First-principles data

compound & symmetry & system & functional & remark & net spin moment of the cell [μB] & largest spin moment on one atom [μB] \\
\hline
NaLiMnS2 & P1 & neutral Li-on-Na antisite, 30-atom cell & PBEsol & doubtful: it relaxed to a cell whose proportions differ from the given one's by over 8% & 0.000 & 3.915 \\